Task: estimate the r²SCAN result for the (105) surface of Pr2O2Te in I4/mmm.
Answer: surface energy σ 0.8 J/m²

Q: What does r2SCAN+rVV10 give for the (20-1) surface of Sb2N5F11 in C2/c?
A: The surface energy σ is 0.1 J/m².

Experiment gives Fe2O3 (R-3c) a mean surface energy of 1.357 J/m².
Task: estimate the r2SCAN+U+rVV10 result for the (10-14) surface of α-iron(III) oxide in R-3c.
Answer: surface energy σ 1.8 J/m²

Task: estimate the r²SCAN result for the (10-14) surface of Ru2Ba3O9 in R-3c.
Answer: surface energy σ 0.5 J/m²

Q: What does r2SCAN+U+rVV10 give for the (21-30) surface of 2H-copper scandium oxide in P63/mmc?
A: The surface energy σ is 1.3 J/m².

Task: estimate the r2SCAN+rVV10 result for the (10-14) surface of alpha-NaFeO2-type HfSrN2.
Answer: surface energy σ 1.0 J/m²

Task: estimate the r²SCAN result for the (114) surface of Mg8Be7SnTe16 in I-4.
Answer: surface energy σ 0.3 J/m²

Q: What does r²SCAN give for the (112) surface of Ga3ZnZr3 in Cmcm?
A: The surface energy σ is 1.7 J/m².

Q: What does r²SCAN give for the (101) surface of Mg7Au2In in I4/mmm?
A: The surface energy σ is 0.9 J/m².

Q: What does r²SCAN give for the (211) surface of GaAg2Ca in Pnma?
A: The surface energy σ is 0.9 J/m².

Q: What does r²SCAN give for the (100) surface of W8SrBa7N24 in P1 (remark: may be polar)?
A: The surface energy σ is 0.8 J/m².

Task: estimate the r²SCAN result for the (102) surface of MgBe8Cd7Ge16P32 in I-4.
Answer: surface energy σ 0.9 J/m²

Task: estimate the r²SCAN result for the (10-12) surface of YPd3Ga2 in P63/mmc.
Answer: surface energy σ 1.4 J/m²

Q: What does r²SCAN give for the (110) surface of CaBi4O9 in P2/c?
A: The surface energy σ is 0.6 J/m².

Q: What does r²SCAN give for the (312) surface of Ga2Ru3La5 in I213?
A: The surface energy σ is 1.0 J/m².

Task: estimate the r2SCAN+rVV10 result for the (101) surface of BaLi2GeO4 in I-42m.
Answer: surface energy σ 1.0 J/m²